Calculated properties

According to r2SCAN+rVV10, the reaction P-O + HF → P-F + H-O of one molecule with one P-O bond in phosphosilicate glass with one P to eight Si (modelled as Si32P4O74) (at one 1.56 Å bond picked as typical, with the attacked P bonded to 4 O, and the leaving O to 1 P and 1 Si at an angle of 143° to the bond) (remark: not checked against measurements; the glass is a bond-switching model) has a reactant complex energy with respect to the isolated molecule and the empty glass of -0.64 eV. At the r2SCAN on r2SCAN+rVV10 geometries level, the reaction Si-O + H2 → Si-H + H-O of one molecule with one Si-O bond in organosilicate glass (SiCOH) with one methyl group to each Si (modelled as Si22C22O33H66) (at one 1.63 Å bond picked as typical, with the attacked Si bonded to 3 O and 1 C, and the leaving O to 2 Si at an angle of 133° to the bond) (remark: not checked against measurements; the glass is a bond-switching model) shows a reactant complex energy with respect to the isolated molecule and the empty glass of 0.22 eV. According to PBE0-D3(BJ) on r2SCAN+rVV10 geometries, the reaction Si-Si + NH3 → Si-NH2 + H-Si of one molecule with one Si-Si bond in a-Si:H with 10 at.% H (H12Si108 model) (at one 2.45 Å bond picked for a low product, with the attacked Si bonded to 1 H and 3 Si, and the leaving Si to 4 Si at angles of 109°, 119° and 122° to the bond) (remark: not checked against measurements; a learned potential made the glass; other bonds change too; some cells of the glass have a lower form; the energy may include a settling of the glass) has a reactant complex energy with respect to the isolated molecule and the empty glass of -1.60 eV. According to r2SCAN on r2SCAN+rVV10 geometries, the reaction Si-O + HCl → Si-Cl + H-O of one molecule with one Si-O bond in amorphous organosilica (SiCOH) with a quarter of its siloxane linkages replaced by Si-CH2-Si (represented by Si32C16O48H32) (at one 1.62 Å bond picked as typical, with the attacked Si bonded to 4 O, and the leaving O to 2 Si at an angle of 144° to the bond) (remark: not checked against measurements; the glass is a bond-switching model) has a reactant complex energy with respect to the isolated molecule and the empty glass of -0.10 eV. At the rev-vdW-DF2 on r2SCAN+rVV10 geometries level, the reaction Si-N + H2O → Si-OH + H-N of one molecule with one Si-N bond in amorphous hydrogenated silicon carbonitride (a-SiCN:H) containing 39 at.% hydrogen (Si36N22C28H54 model) (at one 1.77 Å bond picked as typical, with the attacked Si bonded to 1 N and 3 C, and the leaving N to 3 Si at angles of 113° and 119° to the bond) (remark: not checked against measurements; the glass is a bond-switching model) shows a reactant complex energy with respect to the isolated molecule and the empty glass of -0.43 eV. At the rev-vdW-DF2 on r2SCAN+rVV10 geometries level, the reaction Si-N + H2O → Si-OH + H-N of one molecule with one Si-N bond in hydrogenated amorphous silicon nitride (SiN:H) with 20% H (modelled as Si44N62H26) (at one 1.71 Å bond picked as typical, with the attacked Si bonded to 4 N, and the leaving N to 3 Si at angles of 111° and 131° to the bond) (remark: not checked against measurements; the glass is a bond-switching model) shows a reactant complex energy with respect to the isolated molecule and the empty glass of 0.52 eV. According to rev-vdW-DF2 on r2SCAN+rVV10 geometries, the reaction Si-O + H2O → Si-OH + H-O of one molecule with one Si-O bond in amorphous-phase SiO2 (at one 1.63 Å bond picked as typical, with the attacked Si bonded to 4 O, and the leaving O to 2 Si at an angle of 126° to the bond) (remark: not checked against measurements; a learned potential made the glass) has a reactant complex energy with respect to the isolated molecule and the empty glass of -0.39 eV. According to r2SCAN on r2SCAN+rVV10 geometries, the reaction Si-OH + H2O → Si-OH + H2O of one molecule with one Si-OH bond in amorphous SiO2 with one OH group per six Si atoms (Si36O75H6 model) (at one 1.61 Å bond picked as typical, with the attacked Si bonded to 4 O, and the leaving O to 1 H and 1 Si at an angle of 127° to the bond) (remark: not checked against measurements; the glass is a bond-switching model) has a reactant complex energy with respect to the isolated molecule and the empty glass of -0.38 eV.